Calculated properties

At the r²SCAN+rVV10 level, the etch step F2(g) → F (on a further Ge) + F (on a further Ge), with the surface's Ge-H parted, and Ge-H and H-F formed (the first reaction of F2 near the Ge-Ge back bond of (*Ge)GeF3; once the site has reacted with 2 HF) on H-Ge(111) surface with each top Ge atom singly terminated (lateral cell size: 1.25 nm²) (remark: its k-points omit Γ, so the gap may be too wide) shows a slab HOMO energy vs. vacuum before the reaction step of -5.44 eV and a lowest unoccupied level of the slab relative to the vacuum level before reaction of -3.98 eV.
According to r²SCAN+rVV10, the etch step *Zr + *OH + HI(g) → *Zr-I + H2O(g) (HI turning OH into H2O) on hydroxylated monoclinic ZrO2(-111), with 2.3 terminal OH, 2.3 bridging OH and 2.3 H2O per nm² (1.33 nm² cell) has a slab HOMO energy vs. vacuum before the reaction step of -6.65 eV, a lowest unoccupied level of the slab relative to the vacuum level before reaction of -2.17 eV, a vacuum-aligned highest occupied level of the product slab, free of gaseous products of -6.25 eV and a lowest unoccupied eigenvalue of the reacted slab, referenced to the vacuum level, with no gas-phase products present of -2.60 eV.
At the r²SCAN+rVV10 level, the reaction N-H* + AlMeCl2 → N-AlCl2* + CH4 (first ligand exchange) on (0001) face of β-Si3N4 bearing 6.0 NH2 and 6.0 NH per 100 Å² (computational cell spanning 1.50 nm^2) shows a slab HOMO energy vs. vacuum before reaction of -4.24 eV, a slab LUMO energy relative to vacuum before the reaction step of -0.54 eV and an outward dipole change Δμ per cell (TS − initial surface) of -0.62 e Å.
At the r²SCAN+rVV10 level, the reaction O-H* + BCl3 + NMe3 → O-BCl2* + NMe3·HCl (first ligand exchange) on α-cristobalite SiO2(101) slab with 4.9 single Si–OH groups per square nanometer of surface (computational cell spanning 1.63 nm^2) (remark: other bonds change too) shows a vacuum-aligned highest occupied eigenvalue of the slab in the final state without any gas-phase product of -8.15 eV, a vacuum-aligned lowest empty level of the slab after reaction and purge of any gaseous product of -1.59 eV and a change in outward dipole moment per cell from the pre-reaction to the post-reaction surface (any gaseous product removed) of 0.02 e Å.
At the r²SCAN+rVV10 level, the reaction O-H* + O-Y(MeCp)2* → (O)2Y(MeCp)* + MeCpH (later ligand exchange; following O-H* + Y(MeCp)3 → O-Y(MeCp)2* + MeCpH; the grafted Y is bonded to one O and one OH of the surface) on Y2O3(111) (bixbyite, hydroxylated, 3.1 bridging OH per nm²) (computational cell spanning 1.94 nm^2) (remark: the initial surface has a lower form) shows a slab HOMO energy vs. vacuum before reaction of -4.97 eV and a slab LUMO energy relative to vacuum before the reaction step of -1.71 eV.
At the r²SCAN+rVV10 level, the etch step *Al + *OH + HI(g) → *Al-I + H2O(g) (HI turning OH into H2O) on alpha-Al2O3(1-102) bearing 4.1 terminal OH/nm² and 4.1 bridging OH/nm² (lateral cell size: 1.22 nm²) shows a slab HOMO energy vs. vacuum before the reaction step of -6.53 eV, a lowest unoccupied level of the slab relative to the vacuum level before reaction of -1.34 eV, a vacuum-aligned highest occupied level of the product slab, free of gaseous products of -6.17 eV and a lowest unoccupied eigenvalue of the reacted slab, referenced to the vacuum level, with no gas-phase products present of -2.01 eV.